DFT results

CuAuF5 (space group P-1), (011) surface, ending in F over F and CuAuF, from the bulk band edges | HSE06 | E_vac − E_CBM: 6.2 eV
CaAgVO4 (space group Pnma), (010) surface, ending in O over CaAgVO2 | r2SCAN | E_surf: 0.9 J/m²
monoclinic ZrO2 (space group P21/c), interstitial N (N_i) diffusion, q=+3 | HSE06 | E_m in the (1 0 0) plane: 1.51 eV
CaSn0.75Ru0.25O3 (space group Pnma), random solid solution | r2SCAN | formation energy from the elements: -2.4 eV per atom
Ba2ZnSi2O7 (space group C2/c), (110) surface, ending in O over O and Si | r2SCAN | E_surf: 0.8 J/m²
AcBi3S6 (space group P21/m), Sn_Bi, site 2e at 0.06 0.25 0.16 | r2SCAN+rVV10 with HSE06 band edges (remark: further charges may be stable) | zero-phonon line energy E_ZPL for capture of a hole by the defect with charge -1: 1.07 eV | Franck-Condon shift d_FC for capture of a hole by a center of charge -1: 0.45 eV | average phonon energy ⟨ħω⟩ for hole trapping at a defect of charge -1: 24 meV | S (Huang–Rhys, lower bound) for h⁺ capture at q = -1: 18.8 | classical nonradiative hole-trapping barrier (defect charge -1 before capture): 0.21 eV | vertical emission energy for radiative hole capture by the -1 state: 0.61 eV
2H-MoS2 (space group P63/mmc), Au_Mo | r2SCAN+rVV10 with HSE06 band edges | number of singly occupied orbitals in the +1 charge state: 0.00 | number of singly occupied orbitals in the 0 charge state: 1 | number of singly occupied orbitals in the -2 charge state: 1
BaCa2Se3 (space group P-3m1), (10-12) facet, top layer BaCa2Se3, then BaCa2Se3 | r2SCAN+rVV10 | E_surf: 0.5 J/m²